DFT results

compound & space group & case & theory & density of states within about 0.4 eV of the Fermi level [states/eV per atom] \\
\hline
Zr5Ga3 & P63/mcm & V substituting for Zr (8-fold site), 1 in 20 & HSE12s & 0.682 \\
Ag3As2O8 & P-1 & neutral v_Ag (5-fold site), 26 atoms/cell & DFT (r2SCAN) & 0.268 \\